InLuCl2Br4 (C2)
functional: DFT (r2SCAN)
electron band mass: 0.85 m_0

MgCN2 (R-3m), -3% uniaxial strain parallel to [0001]
functional: vdW-DF-cx
electron band mass: 0.97 m_0

Pb4SbBr5 (C2/m), on the lattice of Ba4SbBr5
functional: hybrid DFT (HSE06)
electron band mass: 0.52 m_0

Sr3AsClBr2 (P4/mmm), biaxial ε_∥ = +0.5%, (001) plane
functional: LAK
electron band mass: 0.43 m_0

YTaN2O (Pmc21)
functional: DFT (PBEsol)
remark: doubtful
electron band mass: 1.03 m_0

C4H3BrN2 (P21/c), P = 2 GPa
functional: rVV10
electron band mass: 3.74 m_0

Bi2PtCs2 (Cmcm)
functional: hybrid DFT (HSE06)
electron band mass: 0.26 m_0

C9H4Cl3IO (P-1), at 1.5 GPa
functional: HSE06+D3(BJ)
remark: doubtful
electron band mass: 2.08 m_0

MoPb3O6 (C2/m), biaxial ε_∥ = -3%, (001) plane
functional: EV93
electron band mass: 0.78 m_0

PoSe2 (C2/m)
functional: DFT-LDA
electron band mass: 0.14 m_0

B7PAs2Sb4 (R3m)
functional: DFT (r2SCAN)
electron band mass: 0.33 m_0

C4H6AuF6N2P (Pa-3), +1% uniaxial strain parallel to [110]
functional: r2SCAN+D3(BJ)
remark: doubtful
electron band mass: 1.98 m_0

LaLuAl2O6 (P4/mmm)
functional: OFR2
electron band mass: 0.50 m_0

Li2Pb2STeF2 (P4mm)
functional: r2SCAN+rVV10
electron band mass: 0.30 m_0

ZnC2N2S2 (C2/c)
functional: DFT (PBEsol)
electron band mass: 1.12 m_0

C2N2S (Pbca), ε_biax = +3% in the (100) plane, all other strains zero
functional: rVV10
electron band mass: 1.84 m_0

Cs3NbO8 (I-42m)
functional: hybrid DFT (HSE06)
electron band mass: 1.56 m_0

SnGe3Se2Te2 (R3m)
functional: rev-vdW-DF2
electron band mass: 0.39 m_0

Mg2SrP2 (I4/mmm), cell parameters taken from BaMg2P2
functional: DFT (r2SCAN)
electron band mass: 0.31 m_0

Ag6AsPS8 (Pm)
functional: DFT (r2SCAN)
electron band mass: 0.24 m_0

SiGeO4 (I-4), +3.6% shear, axes [100] and [001]
functional: DFT (r2SCAN)
electron band mass: 0.54 m_0

MgTlSbBr6 (P312), P = 0.5 GPa
functional: DFT (r2SCAN)
electron band mass: 1.06 m_0

As4N6O (Pnnm), cell parameters taken from P4N6O
functional: r2SCAN+D4
electron band mass: 0.61 m_0

Sn4AtI7 (Cm), on the lattice of Pb4AtI7
functional: r2SCAN+rVV10
electron band mass: 0.33 m_0

Te2SeSO8 (Cm), +0.5% uniaxial strain parallel to [010]
functional: GLLB-SC
electron band mass: 0.62 m_0

beta-oxygen (O), biaxial ε_∥ = +2%, (0001) plane
functional: rVV10
electron band mass: 3.11 m_0

CdCN2 (P63/mmc)
functional: DFT (PBEsol)
remark: doubtful
electron band mass: 0.51 m_0

AlGaBP3 (Cm)
functional: AK13
electron band mass: 0.39 m_0

Ir2Sn2SeS (Pc), -2.4% biaxial strain in the (010) plane
functional: DFT (PBEsol)
electron band mass: 2.28 m_0

Pb3CdSeTe3 (Cm), +3% biaxial strain in the (001) plane, other dimensions held
functional: DFT (r2SCAN)
electron band mass: 0.22 m_0

SnGe2O3 (P21/m)
functional: rev-vdW-DF2
electron band mass: 0.33 m_0

KSeO4 (P-1)
functional: optB88-vdW
remark: doubtful: it relaxed to a cell whose proportions differ from the given one's by over 8%
electron band mass: 1.31 m_0